Formula, Symmetry, Theory, Remark, Result
Sc5BiSe4, Immm, DFT-r2SCAN, "metallic, and in good metals electrons carry most of the heat", bulk over shear modulus 1.88; longitudinal sound speed 4.91 km/s; transverse sound speed 2.74 km/s; mean sound speed 3.05 km/s; Debye temperature 325 K; minimum lattice thermal conductivity 0.74 W/(m K)
AlNi2La, R-3m, DFT-r2SCAN, -, nearest neighbours (Ni–Al) 2.45 Å; nearest neighbours (La–Ni) 2.84 Å
Al5CuHf, P4/mmm, DFT-r2SCAN, -, resistivity times mean free path along worst axis 11.6 ×10⁻¹⁶ Ω m²
Ni3Sc3Si, C2/m, DFT-r2SCAN, -, unscreened plasma energy of free electrons 2.98 eV; least unscreened plasma energy over polarisations 1.83 eV; lowest plasmon 14.51 eV; plasmonic quality −ε1/ε2 at 633 nm 0.19; sunlight absorbed by an opaque piece 41 %; daylight through a 10 nm film 27 %
ZnYNaCl6, P-31c, r2SCAN+rVV10 shifted to the HSE06 gap, -, refractive index at 589 nm (across c) 1.79; refractive index at 589 nm (along c) 1.76
Ce6TiSi2S14, P3, DFT-r2SCAN, -, net magnetic moment 0.35 μB per atom
SrTe2O5, P2_1/c, DFT-r2SCAN, -, bulk over shear modulus 1.90; longitudinal sound speed 3.01 km/s; transverse sound speed 1.68 km/s; mean sound speed 1.87 km/s; Debye temperature 209 K; minimum lattice thermal conductivity 0.50 W/(m K)
Ir2Hf, I4_1/amd, DFT-r2SCAN, -, states at the Fermi level per eV per atom of its element (Hf 5d) 0.33; states at the Fermi level per eV per atom of its element (Ir 5d) 0.50